{"compound": "HfLaO₆P", "space_group": "P312", "method": "DFT-PBEsol", "mh* (harmonic average over directions) [m₀]": 1.169, "Voigt–Reuss–Hill shear modulus [GPa]": 63.65, "VRH Young's modulus [GPa]": 168.9, "C11 [GPa]": 307.2, "C12 [GPa]": 158.3}
{"compound": "CsPZn", "space_group": "P6̄m2", "system": "-1.6% [11̄00] uniaxial strain", "method": "mTASK", "remark": "doubtful", "mh* (harmonic average over directions) [m₀]": 0.275}
{"compound": "BeCd₅S₃Te₃", "space_group": "Cm", "method": "DFT (r2SCAN)", "mh* (harmonic average over directions) [m₀]": 0.335}
{"compound": "corundum-type Mg₄O₉Ta₂", "system": "(0001) biaxial strain, ε∥ = +1.5%, ε⊥ = 0", "method": "DFT-PBEsol", "remark": "doubtful", "mh* (harmonic average over directions) [m₀]": 2.802}
{"compound": "Nb₂O₆Sr", "space_group": "P3̄1m", "system": "(0001)-plane biaxial strain: -2.4%", "method": "DFT-PBEsol", "remark": "doubtful", "mh* (harmonic average over directions) [m₀]": 4.036}
{"compound": "IrLi₄O₄", "space_group": "I4/m", "method": "hybrid DFT (HSE06)", "remark": "not the ground state; doubtful", "mh* (harmonic average over directions) [m₀]": 0.869}
{"compound": "MgCu2SiSe4", "space_group": "Pmn21", "system": "+4.5% biaxial strain in the (010) plane", "method": "BLYP", "mh* (harmonic average over directions) [m₀]": 0.742}
{"compound": "AlHfO₆Ta", "space_group": "P4₂nm", "system": "at the lattice parameters of AlGeTaO₆", "method": "DFT (r2SCAN)", "mh* (harmonic average over directions) [m₀]": 1.829}
{"compound": "Ga₄O₈Ti", "space_group": "C2/m", "system": "2 GPa", "method": "DFT (r2SCAN)", "mh* (harmonic average over directions) [m₀]": 3.150}
{"compound": "Zn6S2Te3Se", "space_group": "P1", "system": "at 1 GPa", "method": "GLLB-SC", "mh* (harmonic average over directions) [m₀]": 0.318}
{"compound": "ScSb3Se4Te2", "system": "sheet, +2% uniaxial strain in its plane, at right angles to a shortest lattice vector", "method": "LAK", "mh* (harmonic average over directions) [m₀]": 0.569}
{"compound": "NiO₃Zn₂", "space_group": "P3̄m1", "method": "DFT-PBEsol", "remark": "doubtful", "mh* (harmonic average over directions) [m₀]": 1.005}